DFT results

formula & space group & functional & remark & net spin moment [Bohr magnetons per atom] \\
\hline
CrTeCl & Pmmn & r2SCAN+rVV10 & the magnetic order is undecided & 1.0 \\
Cu₂ZnIn₂S₅ & Cm & HSE06 hybrid DFT & - & 0.0 \\
AgMgInSe₃ & Cm & HSE06 hybrid DFT & - & 0.0 \\
BiRuSe & P2₁/c & r2SCAN+rVV10 & - & 0.0 \\
CaNd₃Pt₈ & R3m & r2SCAN meta-GGA & 4f moments left out & 0.0 \\
Rh₃Zn₅ & Cmmm & r2SCAN meta-GGA & - & 0.0 \\
Pd8SnSe15O40 & P1 & HSE06+D3 & - & 0.0 \\
YZr₂P₃ & Immm & r2SCAN meta-GGA & - & 0.0 \\
Y₂Ge & P-62m & DFT (PBEsol) & the magnetic order is undecided & 0.0 \\
Hf₃CuGa₃ & C2/m & r2SCAN+rVV10 & - & 0.0 \\
Li₆Pt₂Sn & R-3m & r2SCAN meta-GGA & - & 0.0 \\
CaPbSe₂ & P4/mmm & r2SCAN+rVV10 & - & 0.0 \\
LaNiBi2 & P4/nmm & r2SCAN meta-GGA & - & 0.0 \\
body-centered cubic Ta & - & r2SCAN+D4 & - & 0.0 \\
Ag₂SnSe₂S & Cmc2₁ & r2SCAN+rVV10 & - & 0.0 \\
Sr8Cr7WO32 & P1 & r2SCAN meta-GGA & - & 0.0 \\
V₄GaC₃ & P6₃/mmc & r2SCAN meta-GGA & - & 0.0 \\
Li₂CuZn₂ & R-3m & r2SCAN meta-GGA & - & 0.0 \\
Ba₇SrAl₁₆O₃₂ & P1 & r2SCAN meta-GGA & - & 0.0 \\
B2 NiSi & Pm-3m & r2SCAN meta-GGA & - & 0.0 \\
Cu₄MnTe₄ & I-42m & r2SCAN+rVV10 & - & 0.4 \\
Cs2TaI6 & Fm-3m & r2SCAN+rVV10 & - & 0.1 \\
Al₁₆Ti₇NbO₄₀ & Fmm2 & r2SCANh & the magnetic order is undecided & 0.0 \\
ZnGaON & Pmc2₁ & r2SCAN meta-GGA & - & 0.0 \\